Simulation summary

GaSiYb₂ in Amm2
functional: GGA-PBEsol
magnetic moment per atom: 0.00 μB per atom